Simulation summary

gas-phase ion-pair formation e⁻ + AlCl(OtBu) → AlCl⁻ + OtBu⁺ (rearranged) + e⁻
functional: r²SCAN-D4//ωB97X-D3(BJ)
remark: not checked against measurements
thermochemical threshold energy at 0 K: 8.65 eV

polar o-phase (Pca21) HfO2 (011) film with 8 layers of metal ions and vacuum on both sides, c-axis polarization, substitution of 2 F for one O on both sides of the slab (1 per side, cell area 37 Å²)
functional: one-shot HSE06 on r²SCAN+rVV10 orbitals and geometries
remark: not checked against measurements; includes the effect of the field from its faces' net charge; it may have no barrier to the lower form; rough, as the bare film leaves this phase; only metastable
energy change from the bare film (per O replaced by 2 F, taking up HF and giving off H2O, negative if favorable): -1.978 eV

InGaZnO4 (amorphous, low density, 4.75 g/cm³), In atom (neighbours O at 2.10, 2.10, 2.11, 2.19 and 2.20 Å; nearest metal In at 3.15 Å; 2.34 Å from the defect) at an O vacancy (charge +1; the missing O was bonded to 1 In, 2 Ga and 1 Zn; nearest metals Ga at 1.9 Å, Ga at 2.1 Å, In at 2.3 Å, Zn at 2.5 Å and Ga at 2.9 Å)
functional: HSE06 on r²SCAN geometries
remark: a learned potential made the glass; this form is never the stable one in HSE06
net s spin on the atom (in its PAW sphere): 0.007 electrons
net p spin on the atom (in its PAW sphere): 0.002 electrons
net d spin on the atom (in its PAW sphere): 0.002 electrons

WO2 adsorbed on W(110)
functional: RPBE//rev-vdW-DF2
remark: the same calculation in rev-vdW-DF2 missed its lab check on binding energies
harmonic free energy of adsorption at 10 Pa (200 °C): -3.93 eV
harmonic free energy of adsorption at 10 Pa (300 °C): -3.65 eV
harmonic free energy of adsorption at 10 Pa (400 °C): -3.37 eV

interstitial oxygen in amorphous indium gallium zinc oxide (In:Ga:Zn = 3:2:1), at a site where it rests at charge 0 as a peroxide ion, with O bonded to Ga at 1.93 Å, In at 2.28 Å, and O bonded to In at 2.25 Å
functional: HSE06 (relaxed in HSE06)
remark: a learned potential made the glass; not checked against measurements, and a related check on crystals missed; one site in one model; a lower form of another sort isn't counted
transition level below conduction band (-1/-2): 1.69 eV
transition level above valence band (-1/-2): 0.91 eV

an isolated pair of neutral Cu and As atoms, lowest electronic state found, classical scattering by the repulsive part of the potential, by centre-of-mass energy
functional: scalar-relativistic r²SCAN
remark: not checked against measurements
momentum-transfer cross section (at 100 eV): 3.59 Å²
momentum-transfer cross section (at 300 eV): 2.31 Å²
momentum-transfer cross section (at 1000 eV): 1.27 Å²
momentum-transfer cross section (at 3000 eV): 0.646 Å²

amorphous mixed oxide of indium, gallium and zinc in the atomic proportions 2:1:1, O atom (neighbours Zn at 1.92 Å (which has 4 O), In at 2.06 Å (6 O), In at 2.13 Å (6 O), In at 2.23 Å (5 O); 3.37 Å from the defect) at an O vacancy holding one H (charge -1; as H on metal; the missing O was bonded to 1 In and 2 Ga; nearest metals Ga at 1.9 Å, In at 2.0 Å, Ga at 2.7 Å, Zn at 3.1 Å and Zn at 3.3 Å)
functional: HSE06 ΔSCF on r²SCAN geometries
remark: not checked against measurements; a learned potential made the glass; it may ionize in a larger cell; metals trap two of the electrons, and in HSE06 such forms are almost never as stable as charge +1; without the cell's charged background, about 0.2 eV higher per unit of positive charge
core-level O 1s binding-energy shift (relative to its element's mean in the defect-free film): 0.10 eV

second intermediate in the aqueous cleavage of the Si-N bond of Si(OH)2-NH in the ring Si(OH)2NH(SiH2NH)2 (a cluster model of silicon nitride) by F⁻, 3 further explicit waters, etchant at 1 mol/L, associative path; at this point: adduct
functional: ωB97M-V/SMD//B3LYP-D4
Si-N Wiberg bond order (bond to the leaving group): 0.36
intrinsic atomic orbital charge on the central Si: 1.85 e
intrinsic atomic orbital charge on the leaving N: -0.97 e
Si-F Wiberg bond order (new bond): 0.50

one Na atom on free-standing monolayer GaSe with one Se vacancy in the upper face
functional: rev-vdW-DF2 on r²SCAN+rVV10 geometries
remark: the same calculation in r2SCAN+rVV10 missed its lab check
binding energy (at its deepest site, against the free atom, positive if bound): 1.62 eV
energy relative to the free atom (at the transition state for passing through): 1.25 eV
energy relative to an adatom on the pristine sheet (at its deepest site): -0.79 eV
energy relative to an adatom on the pristine sheet (at the transition state for passing through): 2.08 eV

the reaction Ti(N(CH3)2)* → Ti(CH3NCH2)* + H* on Si/Ti-terminated C54-TiSi2(131) (axes a < b < c)
functional: RPBE//rev-vdW-DF2
remark: this method puts whole depositions too far uphill
reaction energy (each species adsorbed separately): 0.26 eV

stack of MoS2, MoS2 and WS2 (bottom to top) in AbA BcB AbA stacking, site order bottom to top, uppercase = anion, coherently strained layers
functional: r²SCAN+rVV10
remark: not checked against measurements
lattice constant: 3.172 Å
biaxial strain of the MoS2 layer: 0.02 %
biaxial strain of the WS2 layer: -0.04 %
interlayer binding energy (per interface): 21.99 meV/Å²
electrostatic potential step (vacuum above minus below): 30.9 mV
out-of-plane 2D polarization (positive upward): 0.274 pC/m

interstitial hydrogen in amorphous indium gallium zinc oxide (In:Ga:Zn = 1:2:1), averaged over O sites with 3 In + 1 Zn neighbours
functional: r2SCAN meta-GGA
remark: a learned potential made the glass; not checked against measurements
energy relative to the average O site (charge +1): -0.06 eV